[r2SCAN] low-density amorphous structure of InGaZnO4 at 4.75 grams per cubic centimetre, O atom (bonded to 3 In and 1 Zn; 3.99 Å from the defect) at interstitial H (charge -1; as a hydroxyl; nearest metals In at 2.6 Å, Zn at 2.7 Å, In at 2.7 Å, Ga at 3.0 Å and Ga at 3.1 Å) (remark: such values missed their lab check; a learned potential made the glass; metals trap two of the electrons, and in HSE06 such forms are almost never as stable as charge +1): ¹⁷O NMR quadrupolar coupling parameter C_Q = 2.91 MHz, quadrupolar asymmetry = 0.74